Simulation summary

* chlorinated rutile TiO₂(110) (2.6 terminal Cl/nm², 2.6 bridging Cl/nm²), etch step *TiCl + HF(g) → *TiCl-F + H (on 1 O) (HF splitting its H-F bond), surface unit cell of 1.15 nm²: r²SCAN+rVV10 (remark: includes the strain of a crowded layer; sensitive to the slab's thickness; the saddle covers only a later part of the step; the saddle may be that of another motion) Bader charge of the reacting Ti atom at the transition state 2.35 e, Bader charge of the reacting O atom at the transition state -1.02 e, Bader charge of the reacting F atom at the transition state -0.74 e, Bader charge of the reacting H atom at the transition state 0.76 e